Simulation summary

Compound, Space group, Theory, Remark, Energy relative to the composition-weighted average of HfTi2Fe3Rh3Ga3 and HfTi2Fe3Ir3Ga3 in their Imm2 forms [meV per atom]
HfTi2Fe3IrRh2Ga3, Cm, HISS, doubtful: it includes the strain energy of another functional's geometry, -1.558